{"formula": "bare Ru(0001) surface", "case": "reaction Mo(MeCp)(CO)2(NO) → Mo(MeCp)(CO)(NO)* + CO* (Mo(MeCp)(CO)2(NO) = dicarbonyl(methylcyclopentadienyl)(nitrosyl)molybdenum), 1.01 nm² slab cell, gas phase at 10 Pa", "xc": "transition-state theory on r2SCAN+rVV10", "remark": "this method missed its lab check on sticking probabilities; a structure isn't fully relaxed", "common logarithm of the net per-site reaction rate in s⁻¹ at 150 °C, competition from other reactions ignored": 4.2, "common logarithm of the net per-site reaction rate in s⁻¹ at 250 °C, competition from other reactions ignored": 4.1, "common logarithm of the net per-site reaction rate in s⁻¹ at 350 °C, competition from other reactions ignored": 4.1, "common logarithm of the net per-site reaction rate in s⁻¹ at 450 °C, competition from other reactions ignored": 4.0}
{"formula": "a-SiO₂ slab with 4.1 surface OH per nm²", "case": "reaction O-H* + Mo(NtBu)2(NMe2)2 → O-Mo(NtBu)2(NMe2)* + HNMe2 (Mo(NtBu)2(NMe2)2 = bis(tert-butylimido)bis(dimethylamido)molybdenum) at a full inhibitor layer of bis(dimethylamino)dimethylsilane (bound by SiMe2(NMe2)2 + H* → SiC4H12N* + C2H7N; 2.1 per nm²), 1.45 nm² slab cell, gas phase at 10 Pa", "xc": "transition-state theory on ωB97M-V//r2SCAN+rVV10", "remark": "not checked against measurements; from a constrained structure, not a true saddle; one patch of a glass that a learned potential made; the slab has a lower form; with estimated vibrations", "common logarithm of the net per-site reaction rate in s⁻¹ at 150 °C, competition from other reactions ignored": -6.5, "common logarithm of the net per-site reaction rate in s⁻¹ at 250 °C, competition from other reactions ignored": -6.8, "common logarithm of the net per-site reaction rate in s⁻¹ at 350 °C, competition from other reactions ignored": -7.0}
{"formula": "a-HfO₂ slab with 6.7 surface OH per nm²", "case": "reaction O-H* + Hf(NMe2)4 → O-Hf(NMe2)3* + HNMe2 (Hf(NMe2)4 = tetrakis(dimethylamido)hafnium) at a full inhibitor layer of methanesulfonic acid (bound by MeSO3H + OH* → CH3SO3* + H2O; 4.2 per nm²), less one molecule per cell,, 1.19 nm² slab cell, gas phase at 10 Pa", "xc": "transition-state theory on ωB97M-V//r2SCAN+rVV10", "remark": "not checked against measurements; an unconfirmed saddle; one patch of a glass that a learned potential made; the reference layer relaxed to a lower form; the separated products may be too high; with estimated vibrations", "common logarithm of the net per-site reaction rate in s⁻¹ at 150 °C, competition from other reactions ignored": 0.3, "common logarithm of the net per-site reaction rate in s⁻¹ at 250 °C, competition from other reactions ignored": -1.2, "common logarithm of the net per-site reaction rate in s⁻¹ at 350 °C, competition from other reactions ignored": -2.2}
{"formula": "amorphous Si₃N₄ with surface densities of 4.3 NH₂ and 4.3 NH per nm²", "case": "reaction [C4H10O3Si]H* + Ru(EtCp)2 → [C4H10O3Si]Ru(EtCp)* + EtCpH (Ru(EtCp)2 = bis(ethylcyclopentadienyl)ruthenium) at a full inhibitor layer of butyltrihydroxysilane (bound by Si(nBu)(OH)3 + NH2* → SiC4H11O3* + NH3; 3.4 per nm²), 1.16 nm² slab cell, gas phase at 10 Pa", "xc": "transition-state theory on r2SCAN+rVV10", "remark": "not checked against measurements; its edge-sharing tetrahedra may be unusually reactive; one patch of a glass that a learned potential made; the slab has a lower form; with estimated vibrations", "common logarithm of the net per-site reaction rate in s⁻¹ at 150 °C, competition from other reactions ignored": -26.6, "common logarithm of the net per-site reaction rate in s⁻¹ at 250 °C, competition from other reactions ignored": -21.8, "common logarithm of the net per-site reaction rate in s⁻¹ at 350 °C, competition from other reactions ignored": -18.5}
{"formula": "a-Al₂O₃ slab with 7.2 surface OH per nm²", "case": "reaction C3H9Si* + H2 → C3H10Si + H* at a full inhibitor layer of (dimethylamino)trimethylsilane (bound by SiMe3(NMe2) + H* → SiC3H9* + C2H7N; 2.7 per nm²), 1.11 nm² slab cell, gas phase at 10 Pa", "xc": "transition-state theory on optB88-vdW//r2SCAN+rVV10", "remark": "r2SCAN+rVV10 missed its lab check on layers' densities and losses; one patch of a glass that a learned potential made; the slab has a lower form; with estimated vibrations", "common logarithm of the net per-site reaction rate in s⁻¹ at 150 °C, competition from other reactions ignored": -26.0, "common logarithm of the net per-site reaction rate in s⁻¹ at 250 °C, competition from other reactions ignored": -20.5, "common logarithm of the net per-site reaction rate in s⁻¹ at 350 °C, competition from other reactions ignored": -16.8, "common logarithm of the net per-site reaction rate in s⁻¹ at 450 °C, competition from other reactions ignored": -14.1}
{"formula": "bare W(110) surface", "case": "reaction HfCp(NMe2)3 → Hf(C5H5)(NMe2)2* + NMe2* (HfCp(NMe2)3 = (cyclopentadienyl)tris(dimethylamido)hafnium) at a full inhibitor layer of pyridine (bound by pyridine → C5H4N* + ½ H2; 4.7 per nm²), less one molecule per cell,, 1.48 nm² slab cell, gas phase at 10 Pa", "xc": "transition-state theory on rev-vdW-DF2//r2SCAN+rVV10", "remark": "not checked against measurements; a structure isn't fully relaxed; from a constrained structure, not a true saddle; the final products' energy is unknown; the inhibitors move aside, over an unknown barrier; with estimated vibrations", "common logarithm of the net per-site reaction rate in s⁻¹ at 150 °C, competition from other reactions ignored": -35.2, "common logarithm of the net per-site reaction rate in s⁻¹ at 250 °C, competition from other reactions ignored": -29.9, "common logarithm of the net per-site reaction rate in s⁻¹ at 350 °C, competition from other reactions ignored": -26.2}